Calculated properties

- HgSi<sub>8</sub>S in R3m: r2SCAN+rVV10 bulk modulus 90 GPa
- zircon-type scandium phosphate: r2SCAN+rVV10 bulk modulus 178 GPa
- LiSn<sub>2</sub>Te<sub>3</sub> in P-3m1: r2SCAN+rVV10 bulk modulus 39 GPa
- Co<sub>2</sub>Pt<sub>3</sub> in I4/mmm: DFT-r2SCAN bulk modulus 237 GPa
- rock-salt cerium monosulfide: DFT-r2SCAN bulk modulus 75 GPa [experiment: bulk modulus 82 GPa (powder, isothermal, static compression)]
- Li<sub>2</sub>AuGa in F-43m: DFT-r2SCAN bulk modulus 69 GPa
- Ba3AlAs3 in Cmce: r2SCAN+rVV10 bulk modulus 42 GPa
- Nb<sub>2</sub>CuAl<sub>3</sub> in P4<sub>3</sub>32: DFT-r2SCAN bulk modulus 163 GPa